compound  case  functional  remark  barrier for the wall to step through the defect (easier direction) [eV]  barrier for the wall to step through the defect (harder direction) [eV]  highest overall climb for the wall to pass the defect (easier direction) [eV]  highest overall climb for the wall to pass the defect (harder direction) [eV]  barrier for the same area of wall without the defect [eV]
magnesium substituting for zinc at the 180-degree domain wall on (21-30) in wurtzite ZnO  an IDB* with a kink every 2½ cells, whose step moves those kinks, charge 0, one defect per 89 Å² of wall  r²SCAN+rVV10  not checked against measurements  0.501  0.501  0.510  0.510  0.491